Computed values

r2SCAN gives TaP [I41md] a bulk DOS at the Fermi level of 0.0332 states/(eV atom).